Calculated properties

ordered Mg₀.₅Zn₀.₅Se in P4̄m2, No. 115, oxygen interstitial defect (Oᵢ), ordered phase of the alloy / hybrid DFT (HSE06) / distance from the O atom to its nearest neighbour, Se (charge +1): 1.76 Å / distance from the O atom to its nearest neighbour, Se (charge 0): 1.83 Å / distance from the O atom to its nearest neighbour, Mg (charge -2): 1.96 Å